formula	space group	case	theory	remark	result
3R-Ta₂CS₂	-	-	PBE+D3(BJ)	-	DOS within ~0.2 eV of E_F 0.264 states/eV per atom
YNi₂B₂C(100)	No. 139	slab thickness = 3.5 Å	PBE	-	DOS within ~0.2 eV of E_F 0.550 states/eV per atom
ZnPb	Pm-3m	(110) surface, 15.5 Å film	WC	-	DOS within ~0.2 eV of E_F 0.474 states/eV per atom
CaN₂(100)	No. 139	slab thickness = 3.5 Å	LDA	-	DOS within ~0.2 eV of E_F 0.496 states/eV per atom
ThCr2Si2-type BaRh2As2	I4/mmm	(101) surface, 11.5 Å film	r²SCAN	-	DOS within ~0.2 eV of E_F 0.458 states/eV per atom
Ru₂PtNi(010)	No. 8	slab thickness = 5.3 Å	LDA	-	DOS within ~0.2 eV of E_F 1.546 states/eV per atom
orthorhombic NiGe(010)	-	slab thickness = 5.2 Å	LDA	-	DOS within ~0.2 eV of E_F 0.511 states/eV per atom
rock-salt HfN	Fm-3m	(001) surface, 4.5 Å film	PBE	-	DOS within ~0.2 eV of E_F 0.478 states/eV per atom
HfWC	No. 156	-	LDA	-	DOS within ~0.2 eV of E_F 0.415 states/eV per atom; average band velocity magnitude at E_F 2.237 10⁵ m/s
Hf4CN3	R-3m	(11-20) surface, 4.8 Å film	revPBE	-	DOS within ~0.2 eV of E_F 0.539 states/eV per atom
Ca₂CuO₃(001)	No. 71	slab thickness = 12.0 Å	LDA+U	doubtful	DOS within ~0.2 eV of E_F 0.111 states/eV per atom
NbWS2Te2	Cm	-	rev-vdW-DF2	-	DOS within ~0.2 eV of E_F 0.730 states/eV per atom
TiNbRu2	P4/mmm	(110) surface, 8.7 Å film	LDA	doubtful	DOS within ~0.2 eV of E_F 0.791 states/eV per atom
face-centered cubic Al	-	-	WC	-	DOS within ~0.2 eV of E_F 0.381 states/eV per atom; average band velocity magnitude at E_F 15.04 10⁵ m/s
VGe₂Sb(112̄0)	No. 160	slab thickness = 5.5 Å	PBEsol	-	DOS within ~0.2 eV of E_F 0.522 states/eV per atom
Fe₃Co(010)	No. 65	slab thickness = 4.0 Å	PBE	-	DOS within ~0.2 eV of E_F 1.004 states/eV per atom; spin polarization near the Fermi level -55.14 %; maximum atom-resolved spin moment 2.737 Bohr magnetons
HfTiGe₂Si₂(110)	No. 22	slab thickness = 4.3 Å	PBEsol	doubtful	DOS within ~0.2 eV of E_F 0.429 states/eV per atom
Pt₃S₂Se₄	No. 8	-	PBE	-	DOS within ~0.2 eV of E_F 0.163 states/eV per atom
C14 ZrAl₂(101̄0)	-	slab thickness = 13.7 Å	r²SCAN	-	DOS within ~0.2 eV of E_F 0.424 states/eV per atom
HfZrSe4	R-3m	(11-20) surface, 5.0 Å film	PBE	doubtful	DOS within ~0.2 eV of E_F 0.174 states/eV per atom
MoCo	-	film with its surfaces parallel to the (101) planes, ~8 Å thick ({111} of the parent cubic lattice), outermost Co replaced by Rh	PBE	-	DOS within ~0.2 eV of E_F 1.196 states/eV per atom
fluorite-type CoSi₂(110)	No. 225	slab thickness = 9.4 Å	PBEsol	-	DOS within ~0.2 eV of E_F 0.550 states/eV per atom
TiAu₄(110)	No. 87	slab thickness = 9.1 Å	WC	-	DOS within ~0.2 eV of E_F 0.758 states/eV per atom
Hf₂TiCN₂(010)	No. 44	slab thickness = 6.8 Å	r²SCAN	-	DOS within ~0.2 eV of E_F 0.294 states/eV per atom